## α-cristobalite SiO2(101) surface with 4.9 NH2 groups per nm², reaction N-H* + Hf(NEtMe)4 → N-Hf(NEtMe)3* + HNEtMe (Hf(NEtMe)4 = tetrakis(ethylmethylamido)hafnium), A = 1.63 nm², P = 10 Pa
transition-state theory on r2SCAN+rVV10 results
remark: this method missed its lab check on sticking probabilities; the slab has a lower form; the surface is metastable, as it has a lower form
lg(r_net / s⁻¹) per site, competing pathways excluded, T = 150 °C: 0.9
lg(r_net / s⁻¹) per site, competing pathways excluded, T = 250 °C: -0.3
lg(r_net / s⁻¹) per site, competing pathways excluded, T = 350 °C: -1.1
lg(r_net / s⁻¹) per site, competing pathways excluded, T = 450 °C: -1.7

## bare TiN(100), reaction [C8H17S]* + Ru(EtCp)2 → EtCp* + [C8H17S]Ru(EtCp) (Ru(EtCp)2 = bis(ethylcyclopentadienyl)ruthenium) at a full inhibitor layer of 1-octanethiol (bound by OctSH → C8H17S* + ½ H2; 5.6 per nm²), less one molecule per cell,, 1.78 nm² cell, gas at 10 Pa
transition-state theory on r2SCAN+rVV10 results
remark: not checked against measurements; from a constrained structure, not a true saddle; the final products' energy is unknown; the reference layer relaxed to a lower form; with estimated vibrations
lg(r_net / s⁻¹) per site, competing pathways excluded, T = 150 °C: -90.4
lg(r_net / s⁻¹) per site, competing pathways excluded, T = 250 °C: -73.3
lg(r_net / s⁻¹) per site, competing pathways excluded, T = 350 °C: -61.6

## hydroxyl-covered (-111) face of monoclinic-phase HfO2 with 2.3 singly coordinated and 2.3 bridging OH species per nm², reaction O-H* + Ru(dmbd)(CO)3 → O-Ru(CO)3(dmbd·H)* (Ru(dmbd)(CO)3 = tricarbonyl(2,3-dimethylbutadiene)ruthenium), A = 1.31 nm², P = 10 Pa
transition-state theory on optB88-vdW//r2SCAN+rVV10 results
remark: r2SCAN+rVV10 missed its lab check on sticking probabilities; a lower path may exist; the product can fall back, so it assumes a further step that takes 1 s; with estimated vibrations
lg(r_net / s⁻¹) per site, competing pathways excluded, T = 150 °C: -11.5
lg(r_net / s⁻¹) per site, competing pathways excluded, T = 250 °C: -11.9
lg(r_net / s⁻¹) per site, competing pathways excluded, T = 350 °C: -12.6
lg(r_net / s⁻¹) per site, competing pathways excluded, T = 450 °C: -13.1

## bare Ru(0001) surface, reaction [C4H7O]* + HfCp2Me2 → Me* + [C4H7O]Hf(C5H5)2Me* (HfCp2Me2 = bis(cyclopentadienyl)dimethylhafnium) at a full inhibitor layer of butanal (bound by butanal → C4H7O* + ½ H2; 3.8 per nm²), A = 1.57 nm², P = 10 Pa
transition-state theory on rev-vdW-DF2//r2SCAN+rVV10 results
remark: not checked against measurements; the product can fall back, so it assumes a further step that takes 1 s; with estimated vibrations
lg(r_net / s⁻¹) per site, competing pathways excluded, T = 150 °C: -6.4
lg(r_net / s⁻¹) per site, competing pathways excluded, T = 250 °C: -7.3
lg(r_net / s⁻¹) per site, competing pathways excluded, T = 350 °C: -8.4

## bare W(110), reaction MoCl5 → MoCl5* (between the inhibitors) at a full inhibitor layer of 1-octanethiol (bound by OctSH → C8H17S* + ½ H2; 6.1 per nm²), less one molecule per cell,, 1.48 nm² cell, gas at 10 Pa
transition-state theory on optB88-vdW//r2SCAN+rVV10 results
remark: not checked against measurements; from a constrained structure, not a true saddle; the adsorbed precursor is ionized, so this holds only at about one per cell; the inhibitors move aside, over an unknown barrier; the top may be a constrained point on the way into the layer; with estimated vibrations
lg(r_net / s⁻¹) per site, competing pathways excluded, T = 250 °C: 2.9
lg(r_net / s⁻¹) per site, competing pathways excluded, T = 400 °C: 2.0
lg(r_net / s⁻¹) per site, competing pathways excluded, T = 550 °C: 1.5